Calculated properties

crystal & system & theory & remark & result \\
\hline
gaseous Ru(SiH3)Cp & - & r2SCAN-D4//ωB97X-D3(BJ) & - & ET − ES 46.3 kJ/mol \\
gaseous LaCl & - & ωB97M-V//PBE0-D3(BJ) & spin-contaminated; a ground state's spin is unsure & relative energy of the triplet state (singlet = 0) 14.1 kJ/mol \\
gaseous RuO(dmbd)(CO)2 & dmbd: 2,3-dimethylbutadiene & r2SCAN-D4//ωB97X-D3(BJ) & - & ET − ES 22.6 kJ/mol \\
gaseous WF4 & - & ωB97M-V//PBE0-D3(BJ) & - & relative energy of the triplet state (singlet = 0) 52.8 kJ/mol \\
gaseous RhCp(CO) & - & PW6B95-D3(BJ)//ωB97X-D3(BJ) & - & ET − ES 2.7 kJ/mol \\